DFT results

According to r2SCAN+rVV10, the C10H14CdN4O4 (011) surface [No. 2] (H termination above H (out of NH2), C, C (out of CN), C, H, N (out of CN), NH (out of NH2), H and C, from the bulk band edges) has an IP of 5.42 eV. According to r2SCAN+rVV10, the C14H8AgN5 (11-1) surface [No. 15] (2 H termination above 2 C, from the bulk band edges) has an IP of 5.02 eV. At the r2SCAN+rVV10 level, the ZrSe3 (10-1) surface [No. 11] (a half-occupied layer of Se termination above Zr, a half-occupied layer of Se and Se, from the bulk band edges) shows an IP of 5.26 eV. According to HSE06, the (10-12) surface of BiGeTe3 [P-31m] (ending in Te over Te, BiGe, Te and Te, from the bulk band edges) has an IP of 5.13 eV.